First-principles data

clean (0001) surface of ruthenium, reaction Hf(NMe2)4 → C8H23HfN4* + H* (by C-H scission; Hf(NMe2)4 = tetrakis(dimethylamido)hafnium) at a full inhibitor layer of ethanol (bound by EtOH → C2H5O* + ½ H2; 5.7 per nm²), less one molecule per cell,, 1.57 nm² of surface per supercell; r2SCAN+rVV10 (remark: not checked against measurements; the inhibitors move aside, over an unknown barrier); energy of the adsorbed products relative to the separated reactants: -0.73 eV
the reaction CH2CC* → CHCC* + H* on Mo(321); r2SCAN+rVV10//rev-vdW-DF2 (remark: not checked against measurements); energy of reaction with all species adsorbed separately: -0.64 eV
amorphous SiO2 dried to 1.4 free OH per nm², with strained Si atoms exposed, reaction SiH4 → SiH3* + H*, 1.45 nm² of surface per supercell; ωB97M-V//r2SCAN+rVV10 with a CCSD(T) cluster correction (remark: not checked against measurements; one patch of a glass that a learned potential made; the slab has a lower form); energy of the adsorbed products relative to the separated reactants: -1.50 eV